Calculated properties

RbLi2F3 in Immm, (100)-oriented surface, slab thickness = 9.6 Å
functional: HISS
calculated bandgap energy: 8.5 eV

TiCoPtAl in I-4m2
functional: DFT-HSE06
bulk elastic modulus: 208 GPa